First-principles data

trigonal Ge3Si (No. 156), silicon-site aluminum (site 2 of 2), 1 of 8 replaced by LDA (remark: doubtful: it includes the strain energy of another functional's geometry) -> substitution energy 0.15 eV
hexagonal NbWS4 (No. 187), sulfur-site phosphorus (next to 3 W), 1 of 16 replaced by MACE-MPA-0 (machine-learned potential) (remark: doubtful: it includes the strain energy of another functional's geometry) -> substitution energy 1.28 eV
beta-Si3N4 (P63/m), O substituting for N (site 2 of 2), 1 in 16 by MACE-MPA-0+D3(BJ) (machine-learned potential) -> substitution energy -1.86 eV
orthorhombic TiIrO4 (No. 65), oxygen-site nitrogen (next to 1 Ir and 2 Ti), 1 of 16 replaced by MACE-MPA-0 (machine-learned potential) -> substitution energy 3.38 eV
orthorhombic Ti2CoAuGe2 (No. 31), gold-site zinc, 1 of 4 replaced by PET-OMat-S (machine-learned potential) -> substitution energy 0.02 eV
orthorhombic TaNbMo2Al12 (No. 47), molybdenum-site tungsten, 1 of 4 replaced by PBEsol (remark: doubtful: the cell isn't fully relaxed) -> substitution energy 0.61 eV
trigonal ThNiIn (No. 157), indium-site aluminum, 1 of 9 replaced by r2SCAN -> substitution energy -0.21 eV
tetragonal IrCo2NiAl4 (No. 123), nickel-site zinc, 1 of 4 replaced by PBEsol -> substitution energy 1.46 eV
hexagonal Ni4AlAs3 (No. 187), aluminum-site mercury, 1 of 4 replaced by PBEsol -> substitution energy 1.62 eV
rhombohedral Ca2Si3C (No. 155), carbon-site boron, 1 of 4 replaced by PBEsol (remark: doubtful: it includes the strain energy of another functional's geometry) -> substitution energy -1.19 eV
triclinic HfTiSn2S8 (No. 1), tin-site antimony (site 2 of 2), 1 of 4 replaced by optB88-vdW -> substitution energy 0.40 eV
monoclinic ScAlN2 (No. 12), aluminum-site lead (site 2 of 2), 1 of 6 replaced by PBE -> substitution energy 6.15 eV
monoclinic H2CoO2 (No. 12), cobalt-site silver, 1 of 6 replaced by r2SCAN+rVV10 -> substitution energy 2.30 eV
tetragonal cadmium aluminate (No. 141), cadmium-site lithium, 1 of 4 replaced by RPBE (remark: doubtful: it includes the strain energy of another functional's geometry) -> substitution energy -0.20 eV
monoclinic Li6F5Cl (No. 10), fluorine-site sulfur (site 2 of 3), 1 of 10 replaced by SevenNet-0 (machine-learned potential) -> substitution energy 5.03 eV
cubic Si3Ge5 (No. 215), germanium-site nitrogen (next to 4 Ge), 1 of 20 replaced by PET-MAD-S 1.6 (machine-learned potential) -> substitution energy 2.01 eV
trigonal GaAl5N6 (No. 157), nitrogen-site oxygen (site 2 of 3), 1 of 18 replaced by r2SCAN -> substitution energy -0.25 eV
trigonal TiSnSe4 (No. 164), selenium-site bromine (next to 3 Ti), 1 of 16 replaced by r2SCAN+rVV10 (remark: doubtful: it includes the strain energy of another functional's geometry) -> substitution energy -0.65 eV
rhombohedral Li4Rh2HgSi (No. 160), silicon-site gallium, 1 of 4 replaced by PET-MAD-S 1.6 (machine-learned potential) -> substitution energy 0.31 eV
rhombohedral CaCdF4 (No. 166), calcium-site aluminum, 1 of 4 replaced by MACE-MPA-0 (machine-learned potential) -> substitution energy 2.19 eV
monoclinic Si7Ge (No. 8), germanium-site arsenic, 1 of 4 replaced by r2SCAN (remark: doubtful: it includes the strain energy of another functional's geometry) -> substitution energy 0.38 eV
monoclinic TaS3 (P21/m), Se substituting for S (site 6 of 9), 1 in 36 by optB88-vdW (remark: doubtful: it includes the strain energy of another functional's geometry) -> substitution energy 0.79 eV
orthorhombic In2GaAlAs4 (No. 25), gallium-site cadmium, 1 of 4 replaced by LDA (remark: doubtful) -> substitution energy 0.88 eV
hexagonal BaFe2Al9 (No. 191), iron-site chromium, 1 of 4 replaced by PBE -> substitution energy 1.52 eV
rock-salt ZrN (Fm-3m), Pb substituting for Zr, 1 in 16 by PET-OMat-S (machine-learned potential) -> substitution energy 6.63 eV
cubic Sc4Ir7Si6 (No. 229), silicon-site germanium, 1 of 12 replaced by PET-OMat-S (machine-learned potential) -> substitution energy 0.51 eV
hexagonal Ba4Nb2O9 (No. 176), barium-site potassium (site 3 of 3), 1 of 8 replaced by PBEsol (remark: doubtful) -> substitution energy 4.28 eV
monoclinic Ga3AlN4 (No. 6), gallium-site germanium (site 1 of 3), 1 of 12 replaced by MACE-MPA-0 (machine-learned potential) -> substitution energy 0.89 eV
RuAl2 (Fddd), Hg substituting for Al, 1 in 16 by PBEsol -> substitution energy 2.46 eV
hexagonal CaCuP (No. 194), copper-site magnesium, 1 of 8 replaced by PET-OMat-S (machine-learned potential) -> substitution energy 0.72 eV
orthorhombic PdNiZn2 (No. 47), palladium-site iron, 1 of 8 replaced by r2SCAN (remark: doubtful: it includes the strain energy of another functional's geometry) -> substitution energy 1.65 eV
monoclinic NbMoS4 (No. 8), sulfur-site phosphorus (site 3 of 4), 1 of 24 replaced by rVV10 -> substitution energy 1.85 eV